First-principles data

compound & case & method & remark & Hf 4f7/2 binding energy shift relative to the substrate peak [eV] \\
\hline
clean (-111) face of HfO$_{2}$ in the monoclinic phase & surface Hf atom (bonded to 6 O, and to O of the adsorbate; 0.8 Å below the adsorbate-free surface's top heavy atom) beside adsorbed atomic O, surface coverage 0.76 nm⁻² & HSE06 ΔSCF on r²SCAN+rVV10 geometries & its lab check passed, but had no case like this; less sure for a transition metal in a compound & -0.07 \\